| Crystal | Symmetry | Case | Method | Result |
|---|---|---|---|---|
| tetragonal InGa₃Al₃ | #107 | - | r2SCAN | root mean square Fermi velocity 12.80 10⁵ m/s |
| CaMgP2Se6 | R3 | - | rev-vdW-DF2 | crystallographic density Dx 3.94 g/cm^3; energy relative to competing phases 26 meV per atom |
| monoclinic ordered ZnZr₀.₈₇₅Ti₀.₁₂₅N₂ | #6 | - | r²SCAN, for one domain at 0 K | magnitude of the longitudinal piezoelectric coefficient d33 along c 35.8 pC/N |
| cubic SrLa₃Te₄ | #221 | wavelength: 555, thickness: 200 | PBEsol | b* (yellowness/blueness) -14; CIELAB chroma C*ab 15; planar-surface αs 61 %; visible light transmission (VLT) at 200 nm film thickness 7 %; width of the photon-energy range with indefinite permittivity 0.00 eV; reflectance contrast between polarisations at 555 nm 0 points |